DFT results

- KYSiS$_{4}$ (P2$_{1}$): r²SCAN (remark: signs depend on the cell's orientation) nonlinear optical coefficient d$_{22}$ 4.69 pm/V, nonlinear optical coefficient d$_{23}$ -1.68 pm/V, nonlinear optical coefficient d$_{16}$ -1.50 pm/V, nonlinear optical coefficient d$_{14}$ 0.48 pm/V
- MgCdS$_{2}$ (P-4m2): r²SCAN (remark: signs depend on the cell's orientation) nonlinear optical coefficient d$_{31}$ -6.34 pm/V
- TlInS$_{2}$ (thallium indium disulfide) (R-3m): HSE06 with spin–orbit coupling intrinsic σ/τ at 600 K 9e-05 ×10¹⁸ per Ω m s, intrinsic σ/τ at 900 K 0.0077 ×10¹⁸ per Ω m s
- YCuSnSe$_{2}$S (Cmcm): r2SCAN with spin–orbit coupling n$_{i}$(900 K) 4e+16 cm⁻³
- Sc$_{3}$BO$_{6}$ (Cmc2$_{1}$): r²SCAN high-frequency dielectric constant 4.25, ionic part of the relative permittivity 11.9, refr. index 2.06, refractive index anisotropy (Δn) 0.049, R (below E$_{g}$) 0.120, electronic polarizability α$_{e}$ 12.5 Å³ per formula unit
- BaTaSbO$_{6}$ (P-31c), p-type transport: HSE06 with spin–orbit coupling Seebeck coefficient (1e+18 cm⁻³ doping, 600 K) 775 μV/K, Seebeck coefficient (1e+19 cm⁻³ doping, 600 K) 577 μV/K, Seebeck coefficient (1e+20 cm⁻³ doping, 600 K) 381 μV/K, Seebeck coefficient (1e+21 cm⁻³ doping, 600 K) 198 μV/K
- MnAlO(PO4) (P21/c), at 600 K: r2SCAN+U phonon frequency below which 50% of the heat is carried 59 cm^-1, phonon frequency below which 90% of the heat is carried 227 cm^-1
- Sr$_{2}$LaSbO$_{6}$ (P2$_{1}$/c), 600 K: r²SCAN 50% quantile of the κ$_{L}$-weighted phonon frequency distribution for a 100 nm grain size 62 cm^-1, 90% quantile of the κ$_{L}$-weighted phonon frequency distribution for a 100 nm grain size 260 cm^-1
- α-Na3PO4 (P-421c): r²SCAN per-axis rms displacement of Na atoms from equilibrium at 298 K 0.124 angstrom, per-axis rms displacement of P atoms from equilibrium at 298 K 0.081 angstrom, per-axis rms displacement of O atoms from equilibrium at 298 K 0.113 angstrom
- HgSnS (P3m1), p-type transport: r2SCAN with spin–orbit coupling (remark: The undoped crystal's own electrons and holes change the coefficient by 10 μV/K or more up to 10¹⁹ per cm³ at 600 K and up to 10¹⁹ at 900 K, and the second set's often at heavier doping and lower temperature too. Those values, of which some even have their sign reversed, hang on the gap, and on giving electrons and holes the same relaxation time. r2SCAN usually makes a gap too narrow. HSE06 gives these bands a gap of 0.62 eV) Seebeck coefficient (1e+18 cm⁻³ doping, 600 K) 99 μV/K, Seebeck coefficient (1e+19 cm⁻³ doping, 600 K) 374 μV/K, Seebeck coefficient (1e+20 cm⁻³ doping, 600 K) 204 μV/K, Seebeck coefficient (1e+21 cm⁻³ doping, 600 K) 57 μV/K
- La$_{4}$O$_{4}$Se$_{3}$ (Amm2), n-type conduction: HSE06 with spin–orbit coupling Seebeck coefficient (1e+18 cm⁻³ doping, 600 K) -581 μV/K, Seebeck coefficient (1e+19 cm⁻³ doping, 600 K) -385 μV/K, Seebeck coefficient (1e+20 cm⁻³ doping, 600 K) -206 μV/K, Seebeck coefficient (1e+21 cm⁻³ doping, 600 K) -71 μV/K
- Mg3Fe2O7 (Cmc21): r2SCAN+U average Mg vibrational frequency ω$_{av}$ 301 cm^-1, average Fe vibrational frequency ω$_{av}$ 297 cm^-1, average O vibrational frequency ω$_{av}$ 427 cm^-1
- Bi$_{12}$NbO$_{20}$ (I23): r²SCAN zero-point lattice expansion ΔV/V 0.54 % of volume, average atomic volume at 300 K 16.87 Å³/atom, crystal density (300 K) 8.71 g cm⁻³, bulk modulus without zero-point or thermal effects 54 GPa, bulk modulus (0 K) 52 GPa, bulk modulus (300 K) 50 GPa
- vlodavetsite (Ca$_{2}$Al(SO$_{4}$)$_{2}$ClF$_{2}$·4H$_{2}$O): r²SCAN calculated band gap 6.32 eV
- CaNiSi$_{2}$ (Cmcm): r²SCAN ω$_{max}$ 428 cm^-1, phonon band center 234 cm^-1, Debye temperature θ$_{D}$ from the average phonon frequency 449 K, width of the widest forbidden frequency range between phonon bands 34 cm^-1, zero-point energy 43.5 meV atom⁻¹, specific heat capacity at constant volume c$_{V}$ (T = 298 K) 0.574 J/g·K
- BaPr$_{2}$CoS$_{5}$ (I4/mcm): r²SCAN average Ba vibrational frequency ω$_{av}$ 72 cm^-1, average Pr vibrational frequency ω$_{av}$ 110 cm^-1, average Co vibrational frequency ω$_{av}$ 186 cm^-1, average S vibrational frequency ω$_{av}$ 213 cm^-1